Calculated properties

When TiNb₃S₈ (space group P3̄m1, No. 164) is calculated with GFN1-xTB (tight binding) (remark: doubtful: it relaxed to a cell whose proportions differ from the given one's by over 8%), the elastic tensor component C33 is 163.5 GPa, the elastic tensor component C44 is 16.98 GPa, the highest Gamma-point phonon wavenumber of the calculated cell is 356.8 cm-1, the TiS₂–NbS₂ mixing energy (P3̄m1 endmembers as reference) is 17.53 meV per atom and the Poisson's ratio from the Hill-averaged bulk and shear moduli is 0.293.
We ran HSE06+D3(BJ) on a two-dimensional (2D) nanosheet of PbMn₂Br₆ (space group C2/m, No. 12) (2 monolayers) and found that its largest on-site spin moment is 4.664 Bohr magnetons.
When the Te_{S}⁰ defect (next to 3 Hf) in HfSnS₂Te₂ (space group P3m1, No. 156) (supercell size: 24 atoms, reference: pure elements) is calculated with HSE06+D3(BJ) (remark: doubtful: it includes the strain energy of another functional's geometry), the ΔEf is 1.2 eV.
We ran HISS+SOC on a two-dimensional (2D) nanosheet of SnPt₂O₆ (space group C2/m, No. 12) (1L nanosheet) and found that its VBM depth below vacuum is 9.0 eV.
When HfTi₂S₆ (space group C2/m, No. 12) is calculated with DFT-LDA, the formation energy is -1.5 eV atom⁻¹.
When a (100) slab of SrGaAlSe₄ (space group P4/nbm, No. 125) (15.3 Å thin film) is calculated with r2SCAN meta-GGA, the specific surface energy is 0.3 J m⁻².
We ran OFR2 on the Zr_{La} defect (next to 4 Al and 4 Mg) in MgLa₃Al₂ (space group P3̄m1, No. 164) (substituted fraction x = 1/18) and found that its D(E) averaged from about 0.4 eV below to about 0.4 eV above EF is 0.726 states/eV per atom.
We ran SevenNet-0 (machine-learned potential) on Ca₃ScCu₃Au (space group I4/mmm, No. 139) and found that its modulus of rigidity (Hill average) is 19.48 GPa, its modulus of elasticity (Hill average) is 51.99 GPa, its highest Gamma-point phonon wavenumber of the calculated cell is 197.2 cm-1, its Ca₃ScAu₄–Ca₃ScCu₄ mixing energy (P4/mmm endmembers as reference) is 10.67 meV per atom, its Poisson's ratio from the Hill-averaged bulk and shear moduli is 0.335 and its longitudinal sound velocity vl (polycrystalline) is 3.829 km/s.
We ran DFT (PBEsol) on a (111) slab of Fe (space group Fm3̄m, No. 225) (5.9 Å thin film) and found that its avg. NN distance rNN is 2.388 Å, its vertical distance between the film's topmost and bottommost nuclei is 3.884 Å and its shortest nearest-neighbor distance is 2.388 Å.
We ran DFT (PBEsol) on the (11-20) surface of CsRbPtC2 (space group P3m1) (11.0 Å film) and found that its specific surface energy is 0.3 J m⁻².
We ran PBEsol+D3 on a (112̄0) slab of wurtzite CdO (space group P6₃mc, No. 186) (9.1 Å thin film) and found that its specific surface energy is 1.2 J m⁻². Experimentally, CdO (Fm-3m) has a mean surface energy of 0.5 J/m² (rough surface enthalpy from heat of dissolution of powder, heat of solution calorimetry).
When a (110) thin film of MgAuIn (thickness ≈ 9 Å, Hg substituted for the outermost Au) is calculated with r2SCAN meta-GGA, the D(E) averaged from about 0.2 eV below to about 0.2 eV above EF is 0.451 states/eV per atom.
We ran HSE06+D3(BJ) on VSn₃S₃Se₅ (space group Pm, No. 6) and found that its magnetic moment per atom is 0.1 μ_B/atom.
We ran DFT (PBEsol) on ScAl₂Si (space group I4̄m2, No. 119) and found that its calculated energy band gap is 0.0 eV.
We ran WC on a (101) slab of WPd₅Cu₄ (space group P4/mmm, No. 123) (11.0 Å thin film) (remark: doubtful: it includes the strain energy of another functional's geometry) and found that its specific surface energy is 2.3 J m⁻².
We ran r2SCAN meta-GGA on Ta₆Nb (space group C2/m, No. 12) and found that its D(E) averaged from about 0.2 eV below to about 0.2 eV above EF is 1.285 states/eV per atom.
We ran r2SCAN meta-GGA on a (001) slab of V₂Pd₃ (space group Cmcm, No. 63) (6.5 Å thin film) and found that its D(E) averaged from about 0.2 eV below to about 0.2 eV above EF is 0.873 states/eV per atom, its spin polarisation near the Fermi level is 30.90 % and its largest on-site spin moment is 2.264 Bohr magnetons.
When a neutral Nb vacancy (site 7 of 7) in Nb13W3 (space group Amm2) (32-atom cell) is calculated with r2SCAN meta-GGA, the D(E) averaged from about 0.4 eV below to about 0.4 eV above EF is 1.083 states/eV per atom.
When CaIrIn4 (space group Pmma) is calculated with DFT (PBEsol), the calculated energy band gap is 0.0 eV.
We ran PET-OMAD-S (machine-learned potential) on CsRbNa₂Zn₂S₄ (space group C2, No. 5) and found that its highest Gamma-point phonon wavenumber of the calculated cell is 319.8 cm-1 and its CsNaZnS₂–RbNaZnS₂ mixing energy (C2/c endmembers as reference) is 1.856 meV per atom.
We ran r2SCAN meta-GGA on BaAg₂BiP (space group P4/nmm, No. 129) and found that its D(E) averaged from about 0.4 eV below to about 0.4 eV above EF is 0.231 states/eV per atom.
When K₃NbO₂Se₂ (space group Fmm2, No. 42) is calculated with SCAN (remark: doubtful: it includes the strain energy of another functional's geometry), the formation energy is -1.9 eV atom⁻¹.
When the Mgᵢ⁰ defect in Mg₃ZnAl₃Ge₂ (space group P31m, No. 157) (simulation box of 27 atoms) is calculated with HISS, the D(E) averaged from about 0.4 eV below to about 0.4 eV above EF is 0.275 states/eV per atom.
We ran r2SCAN+D3(BJ) on MgIn2Ga (space group F222) and found that its D(E) averaged from about 0.4 eV below to about 0.4 eV above EF is 0.366 states/eV per atom.
We ran HSE06 hybrid DFT on the V_{Pd}⁰ defect (next to 8 Pd and 4 Te) in TaPd₆Te (space group P4/mmm, No. 123) (simulation box of 32 atoms) and found that its D(E) averaged from about 0.4 eV below to about 0.4 eV above EF is 0.349 states/eV per atom.
When the Au_{Ag} defect in Sc₂AgAl₂ (space group P4/mbm, No. 127) (substituted fraction x = 1/6) is calculated with HSE06 hybrid DFT, the D(E) averaged from about 0.4 eV below to about 0.4 eV above EF is 0.503 states/eV per atom.
When a (112̄0) slab of In₅NP₄ (space group R3m, No. 160) (4.0 Å thin film) is calculated with DFT (PBEsol), the EA is 3.8 eV.
We ran HSE06+D3 on a sheet of GaAlSeS (space group P3m1) (2 layers) and found that its calculated minimum direct energy gap is 2.948 eV and its hole effective mass (harmonic mean over directions) is 3.652 mₑ.
When AgRh₃Ni₄Pt (space group Cm, No. 8) is calculated with DFT (PBEsol), the D(E) averaged from about 0.4 eV below to about 0.4 eV above EF is 1.530 states/eV per atom, the spin polarisation near the Fermi level is -22.83 %, the largest on-site spin moment is 0.721 Bohr magnetons and the AgRh₃Pt₅–AgRh₃Ni₅ mixing energy (Fmm2 endmembers as reference) is -9.845 meV per atom.
We ran DFT (PBEsol) on Li₂SrO₂ (space group P3̄m1, No. 164) and found that its K0 is 84 GPa.
When the In_{Sc}⁰ defect in ScIrCoIn (space group F4̄3m, No. 216) (supercell size: 32 atoms, reference: pure elements) is calculated with PBEsol+SOC, the ΔEf is 1.9 eV.
We ran DFT (PBEsol) on a (100) film of AgCu4Al2 (about 8 Å thick (on the ordered crystal's own axes)) and found that its D(E) averaged from about 0.2 eV below to about 0.2 eV above EF is 0.327 states/eV per atom.